Calculated properties

When substitutional Mg on the Hf site complexed with substitutional Y on the Zr site in HfZrO4 (HZO) in No. 7 (atomically ordered alloy, global-minimum geometry for each charge state q) is calculated with HSE (remark: not checked against measurements), the lowest eigenvalue of the elastic dipole tensor in charge state -1, with the Fermi level at the VBM (positive for lattice expansion) is 2.4 eV, the intermediate principal value of the force dipole tensor (elastic dipole, positive for dilation of the crystal) in the -1 charge state, EF at the valence band top is 10.2 eV and the maximum eigenvalue of the elastic dipole tensor Pij for q = -1 and EF = E_VBM (positive = expansive) is 19.0 eV.
When the gas-phase ligand exchange Ir(EtCp)(cod) + AlH3 → IrH(cod) + AlH2(EtCp) (cod: 1,5-cyclooctadiene) is calculated with PBE0-D3(BJ)//ωB97X-D3(BJ) (remark: not checked against measurements), the enthalpy of reaction at 298 K is 142.0 kJ mol⁻¹.